Simulation summary

1. MgSeO4 (Pnma): DFT-HSE06 calculated E_gap 5.63 eV
2. CaBiGaO4 (Cmcm): r2SCAN shifted to the HSE06 gap + spin-orbit coupling long-wavelength refractive index 2.15, high-frequency relative permittivity 4.62, n at 589 nm 2.28, Δn(λ → ∞) 0.163, Δn at 589 nm 0.210, E_onset (direct absorption, α = 1/μm) 2.88 eV
3. Pb2TiO(AsO4)2 (P21/c): DFT-r2SCAN energy spacing of the two uppermost valence bands 0.00 eV
4. Rh3B2 (Fdd2): DFT-r2SCAN Rh–B nearest-neighbor distance 2.08 Å
5. DyAl3(BO3)4 (R32): DFT-HSE06 (remark: 4f levels left out) calculated direct gap E_g^dir 7.54 eV
6. MgPdAuSn (F-43m): DFT-r2SCAN Pd 4d projected DOS at the Fermi level (states/eV per Pd atom) 0.16, Au 5d projected DOS at the Fermi level (states/eV per Au atom) 0.062, Sn 5s projected DOS at the Fermi level (states/eV per Sn atom) 0.12, Sn 5p projected DOS at the Fermi level (states/eV per Sn atom) 0.40
7. ordered Hf0.5Zr1.5Ge (Fmm2): DFT-r2SCAN volume-normalised absorption cross-section of a small spherical particle in water over 400–700 nm 14 μm²/μm³, volume-normalised absorption cross-section of a small spherical particle in water over 700–1350 nm 5.2 μm²/μm³
8. MnTa6C3S6 (C2/m): DFT-r2SCAN DOS at E_F 0.24 per eV per atom
9. Ta2PdSe4S2 (C2/m): r2SCAN+rVV10 ε_2 at 3 eV excluding the intraband (Drude) term 12, ε_2 at 5 eV excluding the intraband (Drude) term 12
10. BaCoGe (Cmme): r2SCAN+rVV10 average volume of barium atoms by Bader partitioning 41.1 Å3, average volume of cobalt atoms by Bader partitioning 14.5 Å3, average volume of germanium atoms by Bader partitioning 27.6 Å3
11. Pd5Bi3 (Cmcm): DFT-r2SCAN unscreened intraband plasma energy 3.69 eV, minimum unscreened plasma energy over polarizations 3.33 eV, lowest bulk plasmon energy 12.56 eV, −ε_1/ε_2 at 633 nm 0.35, solar absorptance of an opaque sample 35 %, visible transmittance T_vis at a film thickness of 10 nm 23 %
12. HoCo4B4 (P42/nmc): DFT-r2SCAN bulk elastic modulus 239 GPa